Calculated properties

At the r²SCAN level, Cs3Ta(O2)4 (I-42m) shows a density of 5.13 g/cm³, an energy above competing phases of 94 meV/atom and a cohesive energy of 4.30 eV/atom.

At the r²SCAN+rVV10 level, Ag2GaS2Cl (Cmc21) shows a density of 4.86 g/cm³, an energy above competing phases of 28 meV/atom and a cohesive energy of 3.42 eV/atom.